r²SCAN+rVV10 run on clean Si0.5Ge0.5(100)-p(2×2) with buckled dimers, reaction Ge2H6 → GeH2(GeH3)* + H*, 1.22 nm² supercell (remark: one random arrangement of the alloy) finished: length of the new Ge-Ge bond in the product = 2.43 Å, product-state length of the newly formed H–Si bond = 1.50 Å